Simulation summary

| formula | theory | remark | result |
|---|---|---|---|
| crystalline MoNbC2 deposited on Al2O3, with 4.5 interfacial O atoms per nm² | r2SCAN | a learned potential made the glass | vacuum work function of the separated metal slab 5.158 eV |
| Sc3Ti on amorphous HfSiO4 | r2SCAN | a learned potential made the glass | vacuum work function of the separated metal slab 3.000 eV; unrelaxed W_sep 3.591 J m-2 |
| Mn3Zr deposited on ZrO2 | r2SCAN | a learned potential made the glass | vacuum work function of the separated metal slab 3.584 eV; unrelaxed W_sep 3.475 J m-2 |
| InNi deposited on Al2O3 | r2SCAN | a learned potential made the glass | vacuum work function of the separated metal slab 4.122 eV; unrelaxed W_sep 0.402 J m-2 |